Calculated properties

| Crystal | System | Theory | Remark | Result |
|---|---|---|---|---|
| Si(001)-(2×1):H | reaction AsH3(g) + H* → AsH2* + H2(g) (exchange with a surface group; the two bonds swap partners) at a surface Si atom, surface supercell of 2.36 nm² | HSE06-D3(BJ)//r2SCAN+rVV10 | not checked against measurements | energy of adsorption before reaction, with negative values for bound states -0.34 eV; E(separated products) − E(separated reactants) -0.52 eV; reaction energy from separated reactants to adsorbed products, before desorption -0.56 eV; desorption energy E_des (gaseous product) 0.04 eV |
| amorphous SiO2 (4.1 OH/nm²) | etch step (*O)3SiF + H(g) → (*O)2SiF• + *OH (H• breaking the Si-O back bond, from the O side), reactant-state bonds at one Si centre: r(Si–F) = 1.58 Å, r(Si–O) = 1.60/1.61/1.63 Å, cell area = 1.45 nm² | ωB97M-V//r2SCAN+rVV10 with a CCSD(T) cluster correction | not checked against measurements; one patch of a glass that a learned potential made; one site of one small amorphous model; the reference surface relaxed to a lower form; the surface is metastable, as it has a lower form | energy of adsorption before the reaction step (negative if bound) 0.00 eV; ΔE from the separated reactants to the product -0.10 eV |